Computed values

reactant complex of the gas-phase reaction HN(CH3)2 + SiCl(OSiH3)3 → HCl + Si(OSiH3)3(N(CH3)2), singlet; second reactant: a molecular model of a chloride; surface modeled: silica by PW6B95-D3(BJ)//ωB97X-D3(BJ) (remark: not checked against measurements) => enthalpy at 298 K relative to the separated reactants -29.0 kJ/mol
clean Ru(0001), reaction Ru(EtCp)(NC4H4) → C11H12NRu* + H* (by C-H scission; Ru(EtCp)(NC4H4) = (ethylcyclopentadienyl)(pyrrolyl)ruthenium) at a full inhibitor layer of acetic acid (bound by AcOH → C2H3O2* + ½ H2; 7.6 per nm²), less one molecule per cell,, A = 1.57 nm² per cell by optB88-vdW//r2SCAN+rVV10 (remark: not checked against measurements; the top may be a constrained point on the way into the layer) => transition-state energy (relative to the separated reactants) 1.18 eV, activation barrier (from the adsorbed state) 1.97 eV, shift of the transition-state energy by the inhibitor (inhibited less uninhibited surface, each at its best site) 4.11 eV